When a neutral vacancy on the oxygen sublattice (V_O) (site 2 of 2) in Sc2PbZrO6 (space group #146) (30-atom cell, from the pure elements) is calculated with DFT-PBEsol, the defect formation enthalpy ΔHf is 5.51 eV.

When a neutral vacancy on the germanium sublattice (V_Ge) in NaAuGe (space group #44) (24-atom cell, from the pure elements) is calculated with hybrid DFT (HSE06) (remark: doubtful: it includes the strain energy of another functional's geometry), the defect formation enthalpy ΔHf is 1.24 eV.